Na3PaSn2Te6 (C2/m)
functional: r2SCAN+rVV10 shifted to the HSE06 gap
n(0): 3.11
high-frequency relative permittivity: 9.64
real part of the complex refractive index at 589 nm: 3.68
birefringence Δn at long wavelengths: 0.505
589 nm birefringence: 0.958
absorption threshold for vertical transitions at α = 1 μm⁻¹: 1.72 eV

RbAgSe3 (#15)
functional: r2SCAN+rVV10 shifted to the HSE06 gap
n(0): 2.80
high-frequency relative permittivity: 7.83
real part of the complex refractive index at 589 nm: 3.32
birefringence Δn at long wavelengths: 1.050
589 nm birefringence: 1.880
absorption threshold for vertical transitions at α = 1 μm⁻¹: 1.71 eV

Rb2K3AtO6 (#12)
functional: r2SCAN shifted to the HSE06 gap
n(0): 1.76
high-frequency relative permittivity: 3.11
real part of the complex refractive index at 589 nm: 1.82
birefringence Δn at long wavelengths: 0.015
589 nm birefringence: 0.020
absorption threshold for vertical transitions at α = 1 μm⁻¹: 3.14 eV

Cs3AmSb2O6 (#164)
functional: r2SCAN shifted to the HSE06 gap
n(0): 1.84
high-frequency relative permittivity: 3.39
real part of the complex refractive index at 589 nm: 1.89
birefringence Δn at long wavelengths: 0.077
589 nm birefringence: 0.097
constringence: 19

CsPb3Br7 (#12)
functional: r2SCAN shifted to the HSE06 gap + spin-orbit coupling
n(0): 2.27
high-frequency relative permittivity: 5.16
real part of the complex refractive index at 589 nm: 2.46
birefringence Δn at long wavelengths: 0.144
589 nm birefringence: 0.234
constringence: 7.2

Cs2Mg3H8 (#12)
functional: r2SCAN shifted to the HSE06 gap
n(0): 1.75
high-frequency relative permittivity: 3.07
real part of the complex refractive index at 589 nm: 1.80
birefringence Δn at long wavelengths: 0.024
589 nm birefringence: 0.029
constringence: 22

KEuMnO3 (#63)
functional: r2SCAN+U shifted to the HSE06 gap
n(0): 2.09
high-frequency relative permittivity: 4.38
birefringence Δn at long wavelengths: 0.641
589 nm birefringence: 1.643
absorption threshold for vertical transitions at α = 1 μm⁻¹: 1.74 eV
calculated absorption onset energy minus bandgap: 0.02 eV

GaSiSe (#166)
functional: r2SCAN+rVV10 shifted to the HSE06 gap
n(0): 2.88
high-frequency relative permittivity: 8.32
real part of the complex refractive index at 589 nm: 3.16
birefringence Δn at long wavelengths: 0.014
589 nm birefringence: 0.064
absorption threshold for vertical transitions at α = 1 μm⁻¹: 1.77 eV